First-principles data

- c-boron nitride, (Hᵢ + O_N) complex, charge +1, spin 1/2, about C3v symmetry, nucleus: B with 1 H at 1.22 Å and 3 N at 1.51 Å, 1.22 Å from the atom with the most spin: PBEsol on HSE06 geometries (remark: this charge is never the stable one) ¹¹B isotropic HFCC 42.5 MHz, dipolar hyperfine coupling T of ¹¹B (A∥ = a_iso + 2T) 38.6 MHz, e²qQ/h for ¹¹B 0.08 MHz, integrated spin magnetization in the atom's Voronoi volume 0.254 electrons